DFT results

Task: estimate the revPBE result for Ag (space group Fm-3m) (+1.5% biaxial strain in the (001) plane, other dimensions held).
Answer: ρλ figure of merit for c-axis transport 8.943 10⁻¹⁶ Ω m², strain-induced change in total energy 4.620 meV per atom and direction-averaged in-plane stress σ_ip (positive for tension) 2.499 GPa